Calculations on tetragonal CaRh2Al2 (P4/mbm, No. 127) with r²SCAN yield a Rh 4d orbital occupancy per atom of 8.6, an occupied Rh 4d band center relative to the Fermi level of -2.76 eV, an Al 3p orbital occupancy per atom of 2.3 and an occupied Al 3p band center relative to the Fermi level of -3.51 eV.
Calculations on monoclinic Y2GeRuO8 (C2, No. 5) with r2SCAN shifted to the HSE06 gap yield a real part of the refractive index for E ∥ b at 589 nm of 2.37, a refractive index at 589 nm normal to the ab plane of 2.66 and a refractive index along the a axis at 589 nm of 2.84.